{"compound": "Sr2BaP2O8", "space_group": "R-3m", "method": "PBE", "unit-cell edge length a [Å]": 5.520, "c-axis lattice parameter [Å]": 20.50, "density [g cm⁻³]": 4.628, "average nearest-neighbour interatomic distance [Å]": 1.804, "shortest bond length from P to its first coordination sphere [Å]": 1.554, "distance from phosphorus to the furthest atom in its first coordination sphere [Å]": 1.563}